Simulation summary

La2AgSi, slab cut parallel to the (010) plane, about 9 Å thick, orientation given in the ordered crystal's axes, with lithium in place of the outermost silver | r2SCAN meta-GGA | density of states within about 0.2 eV of the Fermi level 0.890 states/eV per atom